GGA-PBE run on HInO₂ in Pnnm (remark: doubtful: it includes the strain energy of another functional's geometry) finished: relative energy vs. the Pmn21 polymorph = 2.59 meV/atom
GGA-PBEsol run on ordered ZnS₀.₅Se₀.₅ in R3m finished: relative energy vs. the Pmn21 polymorph = -0.30 meV/atom
PBE+D2 run on ordered In₀.₅Al₀.₅N in P3m1 (remark: doubtful: it includes the strain energy of another functional's geometry) finished: relative energy vs. the Pmn21 polymorph = 52.77 meV/atom
PET-OMAD-S (machine-learned potential) run on tetragonal silver gallium sulfide finished: relative energy vs. the Pmn21 polymorph = -93.40 meV/atom